{"formula": "clean TiN(100) slab", "case": "C atom (bonded to F, and to N and 2 Ti of the surface) of intact adsorbed CF, surface concentration Γ = 0.86 nm⁻²", "xc": "r2SCAN on r2SCAN+rVV10 geometries", "remark": "at best metastable, as a reacted form is lower", "Bader charge of C (ground state) [e]": 0.40, "Bader charge of C (with the core hole, counting its charge) [e]": -0.26, "adsorbate's gain of Bader electrons with the core hole (which overstates the charge transfer)": 1.40}
{"formula": "OH-terminated α-cristobalite SiO₂(101) bearing 4.9 single Si–OH groups per square nanometer", "case": "C atom (in C10H10Y; bonded to H, 2 C and Y; one of 10 alike) of the adsorbed product of the step O-H* + YCp3 → O-Y(C5H5)2* + CpH, surface concentration Γ = 0.61 nm⁻²", "xc": "r2SCAN on r2SCAN+rVV10 geometries", "remark": "the product may have lower forms", "Bader charge of C (ground state) [e]": -0.13, "Bader charge of C (with the core hole, counting its charge) [e]": -1.26, "adsorbate's gain of Bader electrons with the core hole (which overstates the charge transfer)": 0.08, "range of the initial-state C 1s shifts over the like atoms (highest less lowest) [eV]": 0.13}
{"formula": "bare cubic TaN(100), distorted", "case": "C atom (bonded to 3 H and C; one of 4 alike) of intact adsorbed SiH2(NEt2)2, coverage 0.65 per nm²", "xc": "r2SCAN on r2SCAN+rVV10 geometries", "remark": "the thin slab distorts; the surface is metastable, as it has a lower form; the hole is probably overscreened in this small cell", "Bader charge of C (with the core hole, counting its charge) [e]": -1.17, "adsorbate's gain of Bader electrons with the core hole (which overstates the charge transfer)": 0.64}
{"formula": "pristine aluminum (111) substrate", "case": "C atom (bonded to 2 H, N and C; one of 4 alike) of intact adsorbed Hf(NEtMe)4, surface concentration Γ = 0.69 nm⁻²", "xc": "r2SCAN on r2SCAN+rVV10 geometries", "Bader charge of C (ground state) [e]": 0.33, "Bader charge of C (with the core hole, counting its charge) [e]": -0.76, "adsorbate's gain of Bader electrons with the core hole (which overstates the charge transfer)": 0.48, "range of the initial-state C 1s shifts over the like atoms (highest less lowest) [eV]": 0.38}
{"formula": "bare Cu(111)", "case": "C atom (bonded to H, 2 C and In; one of 3 alike) of intact adsorbed InCp, coverage 1.14 per nm²", "xc": "r2SCAN on r2SCAN+rVV10 geometries", "Bader charge of C (ground state) [e]": -0.21, "range of the initial-state C 1s shifts over the like atoms (highest less lowest) [eV]": 0.18}
{"formula": "pristine tantalum (110) substrate", "case": "C atom (in C14H17Ru; bonded to 2 C, and to 3 Ta of the surface) of reacted Ru(EtCp)2 (split into C14H17Ru (on Ta) and H (on Ta)), surface concentration Γ = 0.81 nm⁻²", "xc": "r2SCAN on r2SCAN+rVV10 geometries", "remark": "other products may be lower", "Bader charge of C (ground state) [e]": -0.73, "Bader charge of C (with the core hole, counting its charge) [e]": -1.33, "adsorbate's gain of Bader electrons with the core hole (which overstates the charge transfer)": 0.90}
{"formula": "hydroxylated α-Al2O3(0001), with 5.1 terminal OH and 5.1 bridging OH per nm²", "case": "C atom (in C9H17N2Zr; bonded to H, 2 C and Zr; one of 5 alike) of the adsorbed product of the step O-H* + ZrCp(NMe2)3 → O-Zr(C5H5)(NMe2)2* + HNMe2, coverage 0.73 per nm²", "xc": "r2SCAN on r2SCAN+rVV10 geometries", "remark": "the product may have lower forms", "Bader charge of C (ground state) [e]": -0.20, "Bader charge of C (with the core hole, counting its charge) [e]": -1.29, "adsorbate's gain of Bader electrons with the core hole (which overstates the charge transfer)": 0.08, "range of the initial-state C 1s shifts over the like atoms (highest less lowest) [eV]": 0.17}
{"formula": "pristine ruthenium (0001) substrate", "case": "C atom (bonded to O and 3 C) of intact adsorbed tBuOH, surface concentration Γ = 0.99 nm⁻²", "xc": "r2SCAN on r2SCAN+rVV10 geometries", "Bader charge of C (ground state) [e]": 0.45, "Bader charge of C (with the core hole, counting its charge) [e]": -0.62, "adsorbate's gain of Bader electrons with the core hole (which overstates the charge transfer)": 0.41}
{"formula": "bare W(110)", "case": "C atom (bonded to 2 H and 2 C, and to W of the surface) of intact adsorbed tricarbonyl(1,3-cyclohexadiene)ruthenium, coverage 0.88 per nm²", "xc": "r2SCAN on r2SCAN+rVV10 geometries", "remark": "partly dissociated, with a bond stretched by over 18%", "Bader charge of C (ground state) [e]": -0.08, "Bader charge of C (with the core hole, counting its charge) [e]": -1.06, "adsorbate's gain of Bader electrons with the core hole (which overstates the charge transfer)": 0.71}
{"formula": "bare GaAs(110)", "case": "C atom (bonded to O and 2 C) of intact adsorbed hexafluoroacetylacetone (enol), coverage 0.74 per nm²", "xc": "r2SCAN on r2SCAN+rVV10 geometries", "Bader charge of C (ground state) [e]": 0.60}
{"formula": "bare Rh(111)", "case": "C atom (in C3H9Si; bonded to 3 H and Si; one of 3 alike) of the adsorbed product of the step SiMe3(NMe2) → SiMe3* + NMe2*, coverage 1.01 per nm²", "xc": "r2SCAN on r2SCAN+rVV10 geometries", "remark": "the product may have lower forms", "Bader charge of C (ground state) [e]": -0.73, "Bader charge of C (with the core hole, counting its charge) [e]": -1.40, "adsorbate's gain of Bader electrons with the core hole (which overstates the charge transfer)": 0.59}
{"formula": "hydroxylated wurtzite ZnO(0001) with a bridging OH density of 5.6 × 10¹⁴ cm⁻²", "case": "C atom (in C2H7O3Sn; bonded to 3 H and O; one of 2 alike) of the adsorbed product of the step O-Sn(OMe)3* + H2O → O-Sn(OH)(OMe)2* + MeOH (earlier: Sn(OMe)4 monomer binds at O-H and loses OMe as MeOH), surface concentration Γ = 0.92 nm⁻²", "xc": "r2SCAN on r2SCAN+rVV10 geometries", "remark": "the slab has an unscreened polarization field; the product may have lower forms", "Bader charge of C (ground state) [e]": 0.58, "Bader charge of C (with the core hole, counting its charge) [e]": -0.55, "adsorbate's gain of Bader electrons with the core hole (which overstates the charge transfer)": 0.16, "range of the initial-state C 1s shifts over the like atoms (highest less lowest) [eV]": 0.22}
{"formula": "hydroxylated monoclinic HfO2(-111), with 2.3 terminal OH and 2.3 bridging OH per nm²", "case": "C atom (bonded to 3 H and C; one of 2 alike) of intact adsorbed SiH3(NEt2), coverage 0.76 per nm²", "xc": "r2SCAN on r2SCAN+rVV10 geometries", "Bader charge of C (ground state) [e]": 0.02, "Bader charge of C (with the core hole, counting its charge) [e]": -1.11, "adsorbate's gain of Bader electrons with the core hole (which overstates the charge transfer)": 0.15, "range of the initial-state C 1s shifts over the like atoms (highest less lowest) [eV]": 0.20}
{"formula": "bare 4H-SiC(11-20)", "case": "C atom (in C5H7O2; bonded to 3 H and C; one of 2 alike) of reacted acetylacetone (enol) (split into C5H7O2 (on C and Si) and H (on C)), coverage 0.93 per nm²", "xc": "r2SCAN on r2SCAN+rVV10 geometries", "remark": "other products may be lower", "Bader charge of C (ground state) [e]": 0.07, "Bader charge of C (with the core hole, counting its charge) [e]": -1.08, "adsorbate's gain of Bader electrons with the core hole (which overstates the charge transfer)": 0.23}
{"formula": "pristine molybdenum (110) substrate", "case": "C atom (bonded to O and 3 C; C-O 1.42 Å, C-C 1.53 Å) of intact adsorbed Hf(OtBu)4, surface concentration Γ = 0.65 nm⁻²", "xc": "r2SCAN on r2SCAN+rVV10 geometries", "Bader charge of C (ground state) [e]": 0.60}
{"formula": "β-Si₃N₄(0001) slab terminated by 6.0 NH₂ and 6.0 NH per square nanometer of surface", "case": "C atom (in C4H10O2Sb; bonded to 2 H, O and C; one of 2 alike) of the adsorbed product of the step N-H* + Sb(OEt)3 → N-Sb(OEt)2* + EtOH, surface concentration Γ = 0.67 nm⁻²", "xc": "r2SCAN on r2SCAN+rVV10 geometries", "remark": "the product may have lower forms", "Bader charge of C (ground state) [e]": 0.52, "range of the initial-state C 1s shifts over the like atoms (highest less lowest) [eV]": 0.30}
{"formula": "clean anatase TiO₂(101) surface", "case": "C atom (bonded to 3 H and Ga; one of 3 alike) of intact adsorbed GaMe3, surface concentration Γ = 0.86 nm⁻²", "xc": "r2SCAN on r2SCAN+rVV10 geometries", "Bader charge of C (ground state) [e]": -0.41, "Bader charge of C (with the core hole, counting its charge) [e]": -1.24, "adsorbate's gain of Bader electrons with the core hole (which overstates the charge transfer)": 0.13, "range of the initial-state C 1s shifts over the like atoms (highest less lowest) [eV]": 0.28}